Calculated properties

Crystal; Space group; System; Functional; Result
TaSe2; P-6m2; -2% equibiaxial strain in (0001); rVV10; frequency of the lowest Γ-point optical mode (negative values denote imaginary frequencies) 13.93 cm⁻¹
CaPdRuSi2; I-4m2; -; HISS; frequency of the lowest Γ-point optical mode (negative values denote imaginary frequencies) 170.1 cm⁻¹
ScAlGe; I4/mmm; -; PET-OMat-S (machine-learned potential); frequency of the lowest Γ-point optical mode (negative values denote imaginary frequencies) 103.3 cm⁻¹
Li2AlBSe4; I-4; -; DFT (PBEsol); "frequency of the lowest Γ-point optical mode (negative values denote imaginary frequencies) 75.50 cm⁻¹; average high-frequency dielectric constant 5.702; n_avg (long-wavelength limit, mean over directions) 2.388; ne − no 0.052"
SrAg2GaGe; I4mm; -; hybrid DFT (HSE06); frequency of the lowest Γ-point optical mode (negative values denote imaginary frequencies) 51.58 cm⁻¹
Nb3W5; Im-3m; on the lattice of V3W5; hybrid DFT (HSE06); frequency of the lowest Γ-point optical mode (negative values denote imaginary frequencies) 171.0 cm⁻¹
Sc4PtIr3; I4/mmm; -; PET-OMat-S (machine-learned potential); frequency of the lowest Γ-point optical mode (negative values denote imaginary frequencies) 84.18 cm⁻¹
ZrAg2; I4/mmm; in the YAg2 lattice; PET-OMAD-S (machine-learned potential); frequency of the lowest Γ-point optical mode (negative values denote imaginary frequencies) 105.8 cm⁻¹
Nb4Pt; Fmmm; on the lattice of Nb4Ni; PET-OMat-S (machine-learned potential); frequency of the lowest Γ-point optical mode (negative values denote imaginary frequencies) 47.16 cm⁻¹
In3Al3P5N; P3m1; -; DFT (PBEsol); frequency of the lowest Γ-point optical mode (negative values denote imaginary frequencies) 38.61 cm⁻¹
LuSi2TaO8; I-4; -; DFT (r2SCAN); "frequency of the lowest Γ-point optical mode (negative values denote imaginary frequencies) 145.3 cm⁻¹; Tr(κL)/3 at 300 K 11.94 W m-1 K-1; basal-plane (⊥ c) lattice thermal conductivity at T = 300 K 13.81 W m-1 K-1; κL,c(300 K) 8.203 W m-1 K-1; average lattice thermal conductivity of the isotopically pure crystal at 300 K 11.96 W m-1 K-1"
BaCuZnSn; R3m; -; DFT (r2SCAN); frequency of the lowest Γ-point optical mode (negative values denote imaginary frequencies) 59.00 cm⁻¹
Ag5Sn; C2; -2% equibiaxial strain in (100); DFT (PBEsol); frequency of the lowest Γ-point optical mode (negative values denote imaginary frequencies) 67.31 cm⁻¹
CuCd2GaS4; I-4; -; DFT-LDA; frequency of the lowest Γ-point optical mode (negative values denote imaginary frequencies) 60.95 cm⁻¹
Y2AlInBr8; P-1; -; r2SCAN+rVV10; frequency of the lowest Γ-point optical mode (negative values denote imaginary frequencies) -62.75 cm⁻¹
Ca4Au; Pm-3m; -; PET-OMat-S (machine-learned potential); frequency of the lowest Γ-point optical mode (negative values denote imaginary frequencies) 36.88 cm⁻¹